DFT results

compound  system  method  remark  Arrhenius activation energy of the reaction from the adsorbed state (400 °C) [eV]  log10 of the rate constant of the reaction from the adsorbed state in s⁻¹ (400 °C)  log10 of the reverse rate constant in s⁻¹ (400 °C)  log10 of the reaction probability per collision (400 °C)
amorphous SiO2 surface with an OH density of 4.1 nm⁻²  reaction [C2H3O2]* + WCl5 → Cl* + [C2H3O2]WCl4 at a full inhibitor layer of acetic acid (bound by AcOH + OH* → C2H3O2* + H2O; 3.4 per nm²), 1.45 nm² cell, gas at 10 Pa  transition-state theory on optB88-vdW//r²SCAN+rVV10  not checked against measurements; an unconfirmed saddle; one patch of a glass that a learned potential made; the slab has a lower form; with estimated vibrations  1.71  0.4  1.5  -7.4